r²SCAN+rVV10 gives the etch step (*Si)2(*SiH)SiBr + Br2(g) → (*Si)2SiBr2 + *SiHBr (Br2 breaking the Si-Si dimer bond) on silicon (100) surface in the 2×1 reconstruction with one hydrogen atom at each end of every dimer (1.18 nm² cell) a transition-state Si-Br distance, shorter of the two bonds made of 2.78 angstrom, a Si···Br distance in the TS, longer of the two bonds that form of 5.03 angstrom, a TS bond distance of the Br–Br bond cleaved in the reaction of 2.47 angstrom and a TS bond distance of the Si–Si bond cleaved in the reaction of 2.70 angstrom.